1. LiTl2TbCl6 in P21/c: r²SCAN+rVV10 formation energy -2.02 eV/atom
2. Ru2MnGe in Fm-3m: DFT (r2SCAN) electrons per atom (filled shells, Ge 4p) 2.8, band centre from the Fermi level (filled shells, Ge 4p) -4.68 eV
3. Sc3MgZr4 in P-1: DFT (r2SCAN) permittivity at 633 nm (ε1) -1.6, permittivity at 633 nm (ε2) 21
4. Mn4NiAl5 in P4/mmm: DFT (r2SCAN) plasma frequency 3.50 eV, rms Fermi velocity 4.14 ×10⁵ m/s, resistivity times mean free path 18.1 ×10⁻¹⁶ Ω m², lowest plasma frequency 3.42 eV, highest plasma frequency 3.67 eV, resistivity times mean free path along best axis 16.8 ×10⁻¹⁶ Ω m²
5. SrPt3Ge in I4mm: DFT (r2SCAN) absorption of a small sphere in water (400 to 700 nm) 17 μm²/μm³, absorption of a small sphere in water (700 to 1350 nm) 3.9 μm²/μm³
6. HfNiSi in Pnma: DFT (r2SCAN) reflectance (450 nm) 45 %, reflectance (550 nm) 51 %, reflectance (633 nm) 54 %, reflectance (650 nm) 55 %
7. MoCrIr2 in P4/mmm: DFT (r2SCAN) plasma frequency 5.58 eV, rms Fermi velocity 4.93 ×10⁵ m/s, resistivity times mean free path 8.49 ×10⁻¹⁶ Ω m², lowest plasma frequency 4.55 eV, highest plasma frequency 6.03 eV, resistivity times mean free path along best axis 7.53 ×10⁻¹⁶ Ω m²
8. Ca2Ag4InSn3 in P-4m2, Sn-119 Mossbauer data: DFT (r2SCAN) mean isomer shift against CaSnO3 or SnO2 1.93 mm/s
9. La2Cu2Al in Immm: DFT (r2SCAN) electrons per atom (filled shells, Al 3p) 2.5, band centre from the Fermi level (filled shells, Al 3p) -1.98 eV
10. Cs2SrP2O6 in R-3m: hybrid DFT (HSE06) calculated band gap 6.37 eV
11. Fe2TaIn in Fm-3m: DFT (r2SCAN) nearest neighbours (Fe–In) 2.69 Å, nearest neighbours (Fe–Ta) 2.69 Å
12. RbSnPSe4 in P21/m: r²SCAN+rVV10 volume 29.2 Å³/atom
13. SrGa2SiO6 in C2/c: DFT (r2SCAN) electrons per atom (filled shells, Ga 4s) 0.5, band centre from the valence band top (filled shells, Ga 4s) -5.77 eV, electrons per atom (filled shells, Ga 4p) 0.8, band centre from the valence band top (filled shells, Ga 4p) -3.34 eV, electrons per atom (filled shells, Si 3p) 0.9, band centre from the valence band top (filled shells, Si 3p) -4.21 eV
14. SrErCuTe3 in Cmcm: r²SCAN+rVV10 hole mass (along a) 0.37 m_e, hole mass (along c) 0.52 m_e, hole mass (along b) 1.1 m_e
15. MnPd5Ga in P4/mmm: DFT (r2SCAN) resistivity times mean free path along worst axis 19.2 ×10⁻¹⁶ Ω m²
16. Rb2TlMg2Br7 in I4/mmm: r²SCAN+rVV10 field gradient Vzz (Mg) -0.30 ×10²¹ V/m², field gradient's asymmetry (Mg) 0.00, quadrupole coupling size (Mg) 1.42 MHz, highest NQR line (Mg) 0.427 MHz
17. LiLu2OsO6 in P21/c: DFT (r2SCAN) electrons per atom (filled shells, Lu 5d) 1.2, band centre from the valence band top (filled shells, Lu 5d) -4.37 eV, electrons per atom (filled shells, Lu 4f) 14, band centre from the valence band top (filled shells, Lu 4f) -3.30 eV, electrons per atom (filled shells, Os 5d) 5.3, band centre from the valence band top (filled shells, Os 5d) -4.59 eV
18. RbBaHgBr5 in C2/c: r²SCAN+rVV10 calculated least direct gap 2.94 eV, calculated band gap with spin-orbit coupling 2.84 eV
19. CuAlSeS in I212121: r²SCAN with spin–orbit coupling r2SCAN gap with the coupling 1.81 eV
20. Cs2CuF8 in C2/m: DFT (r2SCAN) quadrupole coupling size (Cu) 79.5 MHz, highest NQR line (Cu) 39.7 MHz
21. La8ZnSi2 in C2/m: DFT (r2SCAN) mean Bader basin volume (La) 29.1 Å³, mean Bader basin volume (Zn) 31.5 Å³, mean Bader basin volume (Si) 32.5 Å³
22. Y7Rh2S2 in Imm2: DFT (r2SCAN) colour CIELAB (L*) 70, colour CIELAB (a*) 5, colour CIELAB (b*) 5, colour CIELAB (C*) 7
23. defect chalcopyrite CdIn2Te4 in I-4: r²SCAN+rVV10 electron mass (in the ab plane) 0.13 m_e, electron mass (along c) 0.19 m_e [experiment: electron mass 0.15 m_e (approximate, nearly independent of composition across the CdIn2Se4-CdIn2Te4 alloys, thermoelectric power)]
24. V2Ni3Pd4 in C2/m: DFT (r2SCAN) magnetic moment 0.00 μB/atom